RhCu2Al4 in Cmmm by r²SCAN -> electron-phonon resistivity at 300 K 7.9 μΩ-cm
AgZnPO4 in I-4 by r²SCAN -> CBM effective mass 0.44 mₑ
Na3N in Pm-3m by HSE06 -> lowest Γ-point phonon frequency excluding acoustic modes (imaginary reported as negative) 103.6 cm⁻¹
GaAl2N3 in P-3m1, at 8 GPa by r²SCAN -> V/N 8.4 Å3/atom